DFT results

When Fe1 O4 V1 (space group Cmcm, orthorhombic) is calculated with r²SCAN+U, the average partial charge on iron by Bader partitioning is 2.00 e, the average partial charge on vanadium by Bader partitioning is 2.29 e and the average partial charge on oxygen by Bader partitioning is -1.07 e.
We ran r²SCAN+U on Co1 O8 Tc2 Tl1 (space group C2/m, monoclinic) and found that its average volume per atom is 17 A^3/atom.
When Sr2Pd3AlSi4 (space group P-4m2) is calculated with r2SCAN, the average partial charge on strontium by Bader partitioning is 1.37 e, the average partial charge on palladium by Bader partitioning is -1.05 e, the average partial charge on aluminum by Bader partitioning is 1.67 e and the average partial charge on silicon by Bader partitioning is -0.31 e.
When Cs3 F9 Rb1 Tl2 (space group P-3m1, trigonal) is calculated with r2SCAN, the average Bader volume per Cs atom is 37.3 Å³, the average Bader volume per Rb atom is 23.2 Å³, the average Bader volume per Tl atom is 17.1 Å³ and the average Bader volume per F atom is 17.1 Å³.
When Bi1 Rb6 Sb1 (space group P-6m2, hexagonal) is calculated with r²SCAN+rVV10 shifted to the HSE06 gap, the long-wavelength refractive index is 2.70, the optical dielectric constant is 7.27, the index of refraction n for 589 nm light is 2.34, the optical anisotropy Δn in the long-wavelength limit is 0.211, the birefringence Δn at 589 nm is 0.347 and the absorption threshold for vertical transitions at α = 1 μm⁻¹ is 0.66 eV.
We ran r²SCAN+rVV10 on Rb1 Te1 Tl1 (space group Pnma, orthorhombic) and found that its DOS-weighted average of E − E_VBM over occupied Te 5s states is -10.45 eV, its tellurium 5p occupation number per atom is 4.7 and its DOS-weighted average of E − E_VBM over occupied Te 5p states is -1.82 eV.
When Ir1 Ru1 Sn1 Zn1 (space group F-43m, cubic) is calculated with r2SCAN, the 400–700 nm absorption cross section per volume of a sphere in water in the small-particle limit is 16 μm²/μm³ and the 700–1350 nm absorption cross section per volume of a sphere in water in the small-particle limit is 10 μm²/μm³.
We ran r2SCAN on Cu3Ag (space group C2/m) and found that its unscreened Drude plasma frequency ħω_p is 8.72 eV, its smallest eigenvalue of the unscreened plasma frequency tensor is 8.38 eV, its localised surface plasmon Q factor (−ε_1/ε_2) for 633 nm light is 1.7, its solar absorptance α_s (opaque) is 18 %, its T_lum (film thickness 10 nm) is 44 % and its width of the hyperbolic frequency range is 0.00 eV.